Simulation summary

| formula | functional | remark | result |
|---|---|---|---|
| scheelite-type CaZnF<sub>4</sub>(001)/c-BN(100) junction | r2SCAN+rVV10 with HSE06 band edges | - | E<sub>v</sub>(CaZnF<sub>4</sub>) - E<sub>v</sub>(BN) -2.74 eV; E<sub>c</sub>(CaZnF<sub>4</sub>) - E<sub>c</sub>(BN) -0.71 eV |
| tetragonal WO<sub>3</sub>(001)/tetragonal MgAs<sub>4</sub>(100) junction | r2SCAN+rVV10 with HSE06 band edges | - | E<sub>v</sub>(WO<sub>3</sub>) - E<sub>v</sub>(MgAs<sub>4</sub>) -1.76 eV; E<sub>c</sub>(WO<sub>3</sub>) - E<sub>c</sub>(MgAs<sub>4</sub>) -1.50 eV |
| P-4m2 InGaP2(100) [zincblende (110)] on I-42d ZnSnP2(110) | r2SCAN+rVV10 with dielectric-dependent hybrid r2SCAN band edges | not checked against measurements | E<sub>v</sub>(InGaP<sub>2</sub>) - E<sub>v</sub>(ZnSnP<sub>2</sub>) -0.07 eV; E<sub>c</sub>(InGaP<sub>2</sub>) - E<sub>c</sub>(ZnSnP<sub>2</sub>) 0.05 eV |
| cubic Si(100)/tetragonal AlInP<sub>2</sub>(100) [zincblende (110)] junction | r2SCAN+rVV10 with HSE06 band edges | - | E<sub>v</sub>(Si) - E<sub>v</sub>(AlInP<sub>2</sub>) 0.41 eV; E<sub>c</sub>(Si) - E<sub>c</sub>(AlInP<sub>2</sub>) -0.66 eV |
| P43212 Cu2S(101) on I4/mmm Sr2ZnN2(001) | r2SCAN+rVV10 with HSE06 band edges | - | E<sub>v</sub>(Cu<sub>2</sub>S) - E<sub>v</sub>(Sr<sub>2</sub>ZnN<sub>2</sub>) -1.13 eV; E<sub>c</sub>(Cu<sub>2</sub>S) - E<sub>c</sub>(Sr<sub>2</sub>ZnN<sub>2</sub>) -1.44 eV |
| tetragonal MgSiAs<sub>2</sub>(101)/tetragonal CdSiAs<sub>2</sub>(101) junction, fit 3 | HSE06 hybrid DFT | not checked against measurements | E<sub>v</sub>(MgSiAs<sub>2</sub>) - E<sub>v</sub>(CdSiAs<sub>2</sub>) -0.36 eV; E<sub>c</sub>(MgSiAs<sub>2</sub>) - E<sub>c</sub>(CdSiAs<sub>2</sub>) -0.07 eV |
| orthorhombic Rb<sub>2</sub>P<sub>3</sub>(001)/γ-AgI(100) junction | r2SCAN+rVV10 with HSE06 band edges | - | E<sub>v</sub>(Rb<sub>2</sub>P<sub>3</sub>) - E<sub>v</sub>(AgI) 1.71 eV; E<sub>c</sub>(Rb<sub>2</sub>P<sub>3</sub>) - E<sub>c</sub>(AgI) 0.79 eV |
| P42/mnm NiF2(110) on F-43m ZnS(110) | r2SCAN+rVV10 with HSE06 band edges | - | E<sub>v</sub>(NiF<sub>2</sub>) - E<sub>v</sub>(ZnS) -2.32 eV; E<sub>c</sub>(NiF<sub>2</sub>) - E<sub>c</sub>(ZnS) 0.27 eV |
| Immm LiC(101) on F-43m InSb(110) | r2SCAN+rVV10 with HSE06 band edges | - | E<sub>v</sub>(LiC) - E<sub>v</sub>(InSb) -3.38 eV; E<sub>c</sub>(LiC) - E<sub>c</sub>(InSb) 1.17 eV |
| monoclinic SrBi<sub>2</sub>O<sub>4</sub>(100)/cubic BeS(110) junction | r2SCAN+rVV10 with HSE06 band edges | - | E<sub>v</sub>(SrBi<sub>2</sub>O<sub>4</sub>) - E<sub>v</sub>(BeS) -0.64 eV; E<sub>c</sub>(SrBi<sub>2</sub>O<sub>4</sub>) - E<sub>c</sub>(BeS) -1.18 eV |
| perovskite YScO<sub>3</sub>(110)/orthorhombic PdF<sub>4</sub>(100) junction | r2SCAN+rVV10 with HSE06 band edges | - | E<sub>v</sub>(YScO<sub>3</sub>) - E<sub>v</sub>(PdF<sub>4</sub>) 1.30 eV; E<sub>c</sub>(YScO<sub>3</sub>) - E<sub>c</sub>(PdF<sub>4</sub>) 4.65 eV |
| cubic CrN(100)/cubic BaS(100) junction | r2SCAN+rVV10 with HSE06 band edges | - | E<sub>v</sub>(CrN) - E<sub>v</sub>(BaS) 1.08 eV; E<sub>c</sub>(CrN) - E<sub>c</sub>(BaS) -0.37 eV |
| tetragonal HgCdTe<sub>2</sub>(100) [zincblende (110)]/trigonal CaMg<sub>2</sub>Sb<sub>2</sub>(10-11) junction | r2SCAN+rVV10 with HSE06 band edges | - | E<sub>v</sub>(HgCdTe<sub>2</sub>) - E<sub>v</sub>(CaMg<sub>2</sub>Sb<sub>2</sub>) -0.76 eV; E<sub>c</sub>(HgCdTe<sub>2</sub>) - E<sub>c</sub>(CaMg<sub>2</sub>Sb<sub>2</sub>) -1.50 eV |
| monoclinic MgV<sub>2</sub>O<sub>6</sub>(001)/orthorhombic ZnGeN<sub>2</sub>(100) junction | r2SCAN+rVV10 with HSE06 band edges | - | E<sub>v</sub>(MgV<sub>2</sub>O<sub>6</sub>) - E<sub>v</sub>(ZnGeN<sub>2</sub>) -2.00 eV; E<sub>c</sub>(MgV<sub>2</sub>O<sub>6</sub>) - E<sub>c</sub>(ZnGeN<sub>2</sub>) -1.28 eV |
| F-43m CdSe(100) on P-3m1 HfS2(0001) | r2SCAN+rVV10 with HSE06 band edges | - | E<sub>v</sub>(CdSe) - E<sub>v</sub>(HfS<sub>2</sub>) 1.25 eV; E<sub>c</sub>(CdSe) - E<sub>c</sub>(HfS<sub>2</sub>) 0.80 eV |
| triclinic HfZrO<sub>4</sub>(101) [baddeleyite (-101)]/tetragonal Ag<sub>4</sub>SiO<sub>4</sub>(111) junction | r2SCAN+rVV10 with HSE06 band edges | - | E<sub>v</sub>(HfZrO<sub>4</sub>) - E<sub>v</sub>(Ag<sub>4</sub>SiO<sub>4</sub>) -1.87 eV; E<sub>c</sub>(HfZrO<sub>4</sub>) - E<sub>c</sub>(Ag<sub>4</sub>SiO<sub>4</sub>) 1.70 eV |